DFT results

With r2SCAN shifted to the HSE06 gap, we obtain for Cs2RbCuF6 (space group Fm-3m) a refractive index at long wavelengths of 1.56, an electronic permittivity of 2.42, a refractive index at 589 nm of 1.58, a Abbe number of 35, an onset of direct absorption at 1 per μm of 4.33 eV and a calculated onset above band gap of 0.00 eV. With r2SCAN shifted to the HSE06 gap, we obtain for AgInF4 (space group Cmmm) a refractive index at long wavelengths of 1.55, an electronic permittivity of 2.40, a refractive index at 589 nm of 1.57, a birefringence at long wavelengths of 0.044, a birefringence at 589 nm of 0.048 and a Abbe number of 31.